Zn2Ga2O5 in R3m; LDA; mean electron mass 0.19 electron masses